DFT results

Si(111) capped by a monolayer of Cl, one on each topmost Si, etch step (*Si)2SiCl2 → the surface without it + SiCl2(g) (SiCl2 leaving; once the site has reacted with 1 Cl2), 1.15 nm² cell
functional: HSE06-D3(BJ)//r2SCAN+rVV10
remark: not checked against measurements; an adsorbed atom starts beneath the surface; includes the strain of a crowded layer; other bonds change too
reaction energy excluding product desorption: 0.61 eV

the reaction Al(CH3CH(CH2)CH3)2* + NiCl2* → Al(CH3CH(CH2)CH3)2Cl* + NiCl* on Al-terminated Ni2Al3(10-11)
functional: rev-vdW-DF2
remark: this method puts whole depositions too far uphill
reaction energy at infinite separation of the adsorbed species: -0.07 eV

C6H6(ads) → CHCHCHCHCHCH(ads) on Ir(100)
functional: RPBE//rev-vdW-DF2
remark: not checked against measurements
reaction energy at infinite separation of the adsorbed species: 0.31 eV

surface reaction Mo(NH2)(PF3)5(ads) → Mo(NH2)(PF3)4(ads) + PF3(ads) on Mo/N-terminated β-Mo2N(001)
functional: r2SCAN+rVV10//rev-vdW-DF2
remark: this method puts whole depositions too far uphill
reaction energy at infinite separation of the adsorbed species: -2.94 eV

clean Co(0001), reaction Cl* + H* → HCl (ligand's removal by adsorbed hydrogen; following HCl → Cl* + H*), 0.84 nm² cell
functional: rev-vdW-DF2//r2SCAN+rVV10
remark: not checked against measurements
energy of reaction to the separated products: 1.98 eV
surface reaction energy excluding product desorption: 1.77 eV
E_des (product): 0.22 eV

Si0.5Ge0.5(100)-(2×1), with one H on each dimer atom, etch step (*Si)2GeH2 → the surface without it + GeH2(g) (GeH2 leaving; once the site has reacted with 1 H2), at the Ge that starts bonded to H at 1.53, H at 1.54, Si at 2.39 and Si at 2.40 Å, whose 2.40 Å bond breaks, whose 2.39 Å bond breaks, 1.22 nm² cell
functional: HSE06-D3(BJ)//r2SCAN+rVV10 with a ωB97M-V cluster correction
remark: r2SCAN+rVV10 missed its lab check on desorption; one random arrangement of the alloy
ΔE_r (final state: separated products): 4.46 eV

elementary step CHCNH2* → CHCNH* + H* on the Al/Cu-terminated θ-CuAl2(101) surface
functional: RPBE//rev-vdW-DF2
remark: not checked against measurements
reaction energy at infinite separation of the adsorbed species: 0.51 eV

PF* dissociation to F* and P* on the Co/Si-terminated CoSi2(110) surface
functional: r2SCAN+rVV10//rev-vdW-DF2
remark: not checked against measurements
reaction energy at infinite separation of the adsorbed species: -1.45 eV

otherwise adsorbate-free InAs(110) surface, reaction H* + H* → H2(g) (recombinative desorption) at two bonded surface atoms (In-H and As-H), 1.57 nm² cell
functional: ωB97M-V//r2SCAN+rVV10
remark: not checked against measurements
energy of reaction to the separated products: 0.05 eV
surface reaction energy excluding product desorption: -0.07 eV
E_des (product): 0.11 eV

surface reaction PtF6* + Si* ⟶ PtF5* + SiF* on the Pt(111) slab
functional: rev-vdW-DF2
remark: this method puts whole depositions too far uphill
reaction energy at infinite separation of the adsorbed species: -2.73 eV

surface-hydroxylated m-HfO2(-111), θ(terminal OH) = 2.3 nm⁻², θ(bridging OH) = 2.3 nm⁻², etch step *Hf + *OH + HF(g) + HF(g) → *Hf-F + HF(g) + H2O(g) (HF turning OH into H2O, with a second HF as the proton's relay), 1.31 nm² cell
functional: rev-vdW-DF2//r2SCAN+rVV10
remark: not checked against measurements
overall reaction energy, separated reactants to separated products: -0.19 eV
lowest reaction energy found among the sites, separated reactants to separated products: -0.52 eV
energy change from the separated reactants to the products as adsorbed, desorption not included: -2.36 eV

amorphous Si46N32C26H28 (SiCN:H, [H] = 21 at.%), reaction Si-H + HBr → Si-Br + H2 of one molecule with one Si-H bond, at one 1.49 Å bond picked for a low product, with the attacked Si bonded to 1 H, 2 N and 1 C, and the leaving H to 1 Si
functional: rev-vdW-DF2 on r2SCAN+rVV10 geometries
remark: the same calculation in r2SCAN+rVV10 missed its lab check on reaction energies; the glass is a bond-switching model; this glass's gap and easiest reactions may be those of defects
energy of reaction (referenced to the free gas and pristine glass, with the byproduct desorbed to the gas phase, negative when favorable): -1.14 eV